DFT results

1. Ba3Mg3Au6Zn2Cd [C2]: SevenNet-l3i5 (machine-learned potential) transverse acoustic velocity v<sub>T</sub> in polycrystalline form 1.155 km s⁻¹, Debye temperature Θ<sub>D</sub> from the average sound velocity 131.6 K
2. B<sub>6</sub>Ta<sub>2</sub>W [R-3m]: MACE-MPA-0 (machine-learned potential) transverse acoustic velocity v<sub>T</sub> in polycrystalline form 3.878 km s⁻¹, Debye temperature Θ<sub>D</sub> from the average sound velocity 610.4 K
3. Sn<sub>2</sub>V [P6<sub>2</sub>22]: r²SCAN transverse acoustic velocity v<sub>T</sub> in polycrystalline form 2.696 km s⁻¹, Debye temperature Θ<sub>D</sub> from the average sound velocity 330.2 K
4. ordered Mg₀.₄Cd₀.₆Se₀.₂S₀.₂Te₀.₆ [C222₁]: SevenNet-0 (machine-learned potential) transverse acoustic velocity v<sub>T</sub> in polycrystalline form 1.638 km s⁻¹, Debye temperature Θ<sub>D</sub> from the average sound velocity 172.9 K
5. CuAg3Sn2S4Se2 [P1]: PET-OMAD-S (machine-learned potential) transverse acoustic velocity v<sub>T</sub> in polycrystalline form 1.635 km s⁻¹, Debye temperature Θ<sub>D</sub> from the average sound velocity 191.8 K
6. HfMg<sub>3</sub>Mn<sub>2</sub>N<sub>6</sub> [C2/m]: r²SCAN (remark: not the ground state) transverse acoustic velocity v<sub>T</sub> in polycrystalline form 5.005 km s⁻¹, Debye temperature Θ<sub>D</sub> from the average sound velocity 768.7 K
7. NiPdSi<sub>2</sub> [P2<sub>1</sub>/m]: GGA-PBEsol transverse acoustic velocity v<sub>T</sub> in polycrystalline form 3.299 km s⁻¹, Debye temperature Θ<sub>D</sub> from the average sound velocity 464.8 K
8. ZnPbSe2 [P4/mmm]: GGA-PBEsol transverse acoustic velocity v<sub>T</sub> in polycrystalline form 1.892 km s⁻¹, Debye temperature Θ<sub>D</sub> from the average sound velocity 218.8 K
9. Nb<sub>2</sub>Ta<sub>4</sub>W [Cm]: PET-MAD-S 1.6 (machine-learned potential) transverse acoustic velocity v<sub>T</sub> in polycrystalline form 1.571 km s⁻¹, Debye temperature Θ<sub>D</sub> from the average sound velocity 202.2 K
10. Al<sub>6</sub>Ir<sub>2</sub>NbTa<sub>3</sub> [P3m1]: PET-OMat-S (machine-learned potential) transverse acoustic velocity v<sub>T</sub> in polycrystalline form 2.989 km s⁻¹, Debye temperature Θ<sub>D</sub> from the average sound velocity 396.6 K
11. Au<sub>2</sub>K<sub>2</sub>Te<sub>4</sub>Zr [C222]: GGA-PBEsol transverse acoustic velocity v<sub>T</sub> in polycrystalline form 1.305 km s⁻¹, Debye temperature Θ<sub>D</sub> from the average sound velocity 137.9 K
12. Ag2Ge4As3P3 [P1]: SevenNet-0 (machine-learned potential) transverse acoustic velocity v<sub>T</sub> in polycrystalline form 1.565 km s⁻¹, Debye temperature Θ<sub>D</sub> from the average sound velocity 185.6 K
13. Al<sub>5</sub>CoCu<sub>3</sub> [I-4m2]: GGA-PBEsol transverse acoustic velocity v<sub>T</sub> in polycrystalline form 2.804 km s⁻¹, Debye temperature Θ<sub>D</sub> from the average sound velocity 380.4 K
14. FeGa2Al6 [P-62m]: GGA-PBEsol transverse acoustic velocity v<sub>T</sub> in polycrystalline form 3.337 km s⁻¹, Debye temperature Θ<sub>D</sub> from the average sound velocity 444.8 K
15. Ag<sub>6</sub>AuCuSc<sub>4</sub> [I4mm]: SevenNet-0 (machine-learned potential) transverse acoustic velocity v<sub>T</sub> in polycrystalline form 1.733 km s⁻¹, Debye temperature Θ<sub>D</sub> from the average sound velocity 219.6 K
16. AlC<sub>2</sub>CrTi<sub>4</sub> [P-6m2]: r²SCAN transverse acoustic velocity v<sub>T</sub> in polycrystalline form 4.721 km s⁻¹, Debye temperature Θ<sub>D</sub> from the average sound velocity 647.7 K
17. Co<sub>2</sub>Ni<sub>8</sub>PdPt [C2/m]: EAM (force field) transverse acoustic velocity v<sub>T</sub> in polycrystalline form 2.554 km s⁻¹, Debye temperature Θ<sub>D</sub> from the average sound velocity 378.4 K
18. Cs<sub>3</sub>K<sub>3</sub>SSe<sub>3</sub>Te<sub>2</sub> [R3]: GGA-PBEsol transverse acoustic velocity v<sub>T</sub> in polycrystalline form 1.383 km s⁻¹, Debye temperature Θ<sub>D</sub> from the average sound velocity 134.1 K
19. Ga<sub>5</sub>InPt<sub>10</sub> [P2/m]: r²SCAN transverse acoustic velocity v<sub>T</sub> in polycrystalline form 1.747 km s⁻¹, Debye temperature Θ<sub>D</sub> from the average sound velocity 236.4 K
20. Ge<sub>4</sub>IrPd<sub>2</sub>Pt [Pm]: r²SCAN transverse acoustic velocity v<sub>T</sub> in polycrystalline form 2.409 km s⁻¹, Debye temperature Θ<sub>D</sub> from the average sound velocity 318.6 K
21. CuInSe<sub>3</sub>SnTe [P1]: PET-MAD-S 1.6+D3(BJ) (machine-learned potential) transverse acoustic velocity v<sub>T</sub> in polycrystalline form 1.774 km s⁻¹, Debye temperature Θ<sub>D</sub> from the average sound velocity 194.6 K
22. Co<sub>4</sub>Mo<sub>3</sub>NbSi<sub>4</sub> [Pm]: PET-OMat-S (machine-learned potential) transverse acoustic velocity v<sub>T</sub> in polycrystalline form 3.888 km s⁻¹, Debye temperature Θ<sub>D</sub> from the average sound velocity 550.9 K
23. Sn<sub>2</sub>Ti<sub>5</sub>Zr [Pmm2]: PET-OMAD-S (machine-learned potential) transverse acoustic velocity v<sub>T</sub> in polycrystalline form 2.625 km s⁻¹, Debye temperature Θ<sub>D</sub> from the average sound velocity 333.2 K
24. Ag<sub>7</sub>Cu<sub>4</sub>PdTa<sub>4</sub> [I4mm]: MACE-MPA-0 (machine-learned potential) transverse acoustic velocity v<sub>T</sub> in polycrystalline form 1.783 km s⁻¹, Debye temperature Θ<sub>D</sub> from the average sound velocity 236.9 K